r2SCAN run on cubic cadmium sulphide(110) surface in F-43m finished: molecular H2 adsorption energy (DFT, r2SCAN) = -0.07 eV
HSE06+D3 run on Cu2HgGeTe4 in I-42m finished: magnetization M = 0.00 μ_B/atom
r2SCAN run on CaYCuSe3(001) surface in Cmcm finished: surface energy = 0.53 J/m2
r2SCAN run on NbIr8As23 in Pm, spin-unpolarized finished: ΔE_f = -0.43 eV per atom
r2SCAN+rVV10 run on Gd5N in R-3m finished: density = 7.94 g/cm³, decomposition energy ΔE_d (compound minus competing phases) = 56 meV/atom, cohesion energy = 4.94 eV per atom, N(E_F) = 0.64 per eV per atom
HSE06 run on KVMoO6 in Pnma finished: calculated direct band gap = 4.55 eV, density = 3.57 g/cm³, decomposition energy ΔE_d (compound minus competing phases) = 21 meV/atom
r2SCANh run on Sc15W16MoN48 in P1 finished: calculated band gap = 1.11 eV
r2SCAN+U run on ScMoO3(01-12) surface in R-3, on: anion finished: H adsorption energy at an anion site = 0.05 eV
r2SCAN run on YNiIn2(041) surface in Cmcm, spin-unpolarized finished: workfunction = 3.78 eV
r2SCAN run on MgGa2As2 in R-3m, (10-14) surface finished: surface energy = 0.51 J/m2
r2SCAN run on LaAg3S3 in R-3 finished: incompressibility = 59 GPa
HSE06 run on PbZrO4 in I4_1/a finished: calculated band gap = 3.03 eV
r2SCAN+rVV10 run on Ni2Ir(021) surface in Cmcm finished: workfunction = 4.75 eV
r2SCAN run on Y2Ir2Ge(103) surface in Immm finished: workfunction = 3.46 eV
r2SCAN+rVV10 run on Ca3Bi2O in Cmcm finished: incompressibility = 46 GPa
r2SCAN run on yavapaiite-type BaZr(PO4)2 finished: ΔE_f = -3.08 eV per atom
G0W0 with spin-orbit coupling run on Ag2ZnGeTeS3 in Cm finished: calculated band gap = 1.22 eV
r2SCAN+rVV10 run on La4Ge2Bi in I-42d (remark: the magnetic order is undecided) finished: magnetization M = 0.08 μ_B/atom
HSE06 with spin-orbit coupling where it matters, averaged at 300 K, over all directions run on AgGa2AsSe2 in I-4m2 finished: ⟨m_h*⟩ (HSE06) = 0.41 mₑ
r2SCAN+rVV10 run on La4AgTe3(111) surface in P2/c finished: workfunction = 2.88 eV
r2SCAN+rVV10 run on Ga2Si2O7 in C2/c finished: volume per atom = 10.9 Å³ per atom
HSE06+D3 run on Ag2CdGeTe2Se2 in C2 finished: calculated direct band gap = 0.88 eV, calculated fundamental gap including spin–orbit effects = 0.72 eV, density = 6.09 g/cm³, decomposition energy ΔE_d (compound minus competing phases) = 51 meV/atom
BEEF-vdW, on RPBE's structures run on Zr4BN(001) surface in P2/m finished: E_ads(H) from BEEF-vdW = -1.31 eV, E_ads of OH (BEEF-vdW) = -2.87 eV, BEEF-vdW adsorption energy difference E_ads(H) − E_ads(OH) = 1.56 eV
r2SCAN run on Zr4CoNi in I422 finished: highest magnetic moment on any atom = 0.68 μ_B, saturation magnetization = 0.00 T, magnitude of the spin polarization at the Fermi level = 0.00 %, energy gain of the FM state over the most stable alternative spin configuration = -8 meV per magnetic atom
r2SCAN+rVV10 run on Sc5Se7 in C2/m finished: elongation of the Wulff shape = 1.02, equilibrium morphology flatness = 1.211, percentage area of the main crystallographic form in the equilibrium habit = 38 %, average surface energy γ_avg of the Wulff particle = 0.67 J/m2, formation energy E_f of 5 nm NPs = -1.796 eV per atom, equilibrium morphology sphericity = 0.89
HSE06 run on LuBi3O6 in R-3 finished: ΔE_f = -1.69 eV per atom
r2SCAN run on YPtSn in P-62m finished: G-modulus = 60 GPa, tensile modulus = 154 GPa
r2SCAN+rVV10 run on ordered Cd0.8Zn0.2Te(120) surface in I-4 finished: IP = 5.49 eV
HSE06 run on ZnBeGe2N4 in I-4 finished: volume per atom = 10.2 Å³ per atom
r2SCAN run on SrZn7O8 in P3m1, (10-10) surface finished: surface energy = 0.73 J/m2
r2SCAN+rVV10 run on NdFeRu in Imma (remark: 4f moments left out; the magnetic order is undecided) finished: highest magnetic moment on any atom = 2.88 μ_B, saturation magnetization = 0.62 T, magnitude of the spin polarization at the Fermi level = 31 %, energy gain of the FM state over the most stable alternative spin configuration = 3 meV per magnetic atom
r2SCAN run on SmMgCo in Cmcm, (010) surface finished: workfunction = 3.64 eV